Calculated properties

## NiPdZn10 (Imm2)
HSEsol+SOC results
DOS near EF (about ±0.4 eV): 0.235 states/eV per atom

## tetragonal Hf2TiTaN (P4/mmm, #123), point defect V(Ta)^×, 40-atom cell, from the pure elements
optB86b-vdW results
remark: doubtful: it includes the strain energy of another functional's geometry
formation energy: 1.9 eV

## AgCu2PS4 (Pmn21), Sn substituting for S (site 1 of 3), 1 in 16
DFT-HSE06 results
computed widest gap in the density of states around EF: 0.685 eV
computed highest occupied to lowest unoccupied eigenvalue gap: 0.527 eV

## orthorhombic BaPd4B (Pnma, #62), point defect Au(Pd) (11-fold site), 1 in 16
DFT (LDA) results
DOS near EF (about ±0.4 eV): 0.313 states/eV per atom

## cubic Ba2NbSnO6 (Fm-3m, #225)
DFT-HSE06 results
remark: doubtful: it includes the strain energy of another functional's geometry
heat of formation: -2.6 eV per atom

## AgF (P63/mmc), (10-10) surface, 7.9 Å film
DFT-HSE06 results
remark: doubtful: it includes the strain energy of another functional's geometry
surface formation energy: 0.3 J/m²

## monoclinic Nb2AsP (C2, #5)
rev-vdW-DF2 results
remark: doubtful: it includes the strain energy of another functional's geometry
heat of formation: -0.9 eV per atom

## triclinic Fe4Co6NiPd5 (P-1, #2)
DFT-PBEsol results
DOS near EF (about ±0.4 eV): 1.090 states/eV per atom
spin polarization near EF: -61.20 %
largest local magnetic moment (spin contribution): 2.704 μ_B

## 8H-carborundum, point defect Pd(Si) (site 1 of 4), 12.5% Pd
DFT-PBEsol results
remark: doubtful
net spin magnetisation per cell: 0.272 μ_B
largest local magnetic moment (spin contribution): 0.095 μ_B

## tetragonal Zr3Pt4Sb4 (I-42m, #121), point defect V(Pt)^×, 33-atom cell
DD-RSH-CAM results
computed widest gap in the density of states around EF: 0.865 eV
computed highest occupied to lowest unoccupied eigenvalue gap: 0.865 eV

## hexagonal YRh3B2 (P6/mmm, #191), point defect S(B), 1 in 12
DFT-HSE06 results
ΔE_sub: -0.1 eV

## Mn6BGe2 (P-62m)
DFT-r2SCAN results
a: 6.471 angstrom
c: 3.177 angstrom
D_calc: 7.001 g cm⁻³
⟨dNN⟩: 2.380 angstrom
average nearest-neighbor distance around Ge (CN = 9): 2.549 angstrom